crystal  space group  system  theory  result  experiment
LaYSn$_2$Sb$_2$O$_{12}$  P31m  +2.25% (0001) biaxial strain  GGA-PBEsol  electron effective mass 0.47 m_e  -
V3N  P-6m2  -  GGA-PBEsol  density of states N(E) averaged over approximately E$_F$ ± 0.2 eV 1.074 states/eV per atom; average v$_F$ 2.303 10⁵ m/s  -
Rb$_2$TlPO$_4$  Imm2  with the lattice vectors of K$_2$TlPO$_4$  RS-DDH  energy at which optical absorption first reaches 10 per micrometre 6.614 eV; spectral reflectance at 589 nm 7.071 %; real part of the complex refractive index at 589 nm 1.724; k (589 nm) 0.000; real part of the complex refractive index at 193 nm 2.202; k (193 nm) 0.024  -
B20 MnSi  -  uniaxially strained by +1.5% along [001]  GGA-PBEsol  density of states N(E) averaged over approximately E$_F$ ± 0.2 eV 0.687 states/eV per atom; spin polarisation of the electronic states near the Fermi level -37.08 %; highest spin moment of any atom 0.948 μB; strain energy 2.650 meV/atom; σ (uniaxial, tension positive) 5.150 GPa  unstrained MnSi (cubic B20, P213): ordered moment 0.4 μB (for Mn, helimagnetic ordered state)
CrAg$_3$  Pm$\bar{3}$m  -  r2SCAN meta-GGA  density of states N(E) averaged over approximately E$_F$ ± 0.2 eV 0.280 states/eV per atom; average v$_F$ 8.797 10⁵ m/s; spin polarisation of the electronic states near the Fermi level -26.37 %; Hill shear modulus 32.32 GPa; Young's modulus (Voigt–Reuss–Hill average) 87.38 GPa; elastic constant C$_{11}$ 122.5 GPa  -
Ba$_2$In$_2$O$_5$  Ima2  -1% (001) biaxial strain  PET-OMat-S (machine-learned potential)  strain energy 2.007 meV/atom; avg. in-plane stress (+ = tension) -1.789 GPa  -
MgMn$_4$SeTe$_4$  R3m  -  DFT-LDA  calculated electronic band gap 0.00 eV  -
TiBi$_2$RuO$_6$  R3  -  optPBE-vdW  electron effective mass 0.43 m_e  -
HP2-SiS$_2$  -  -  r2SCAN meta-GGA  electron effective mass 0.92 m_e  -
fluorite CaF$_2$  -  uniaxially strained by +0.5% along [111]  HSE06 hybrid DFT  calculated electronic band gap 9.34 eV  unstrained CaF2 (Fm-3m): band gap 11.6 eV (band edge from absorption shoulder above the 11.2 eV exciton peak, VUV optical spectroscopy)
Ca2FeCuO4  C2/m  at 4.5 GPa  r2SCAN meta-GGA  net magnetization 0.00 μB/atom  -
Co$_8$Ag  I4/mmm  -  GGA-PBEsol  net magnetization 1.50 μB/atom  -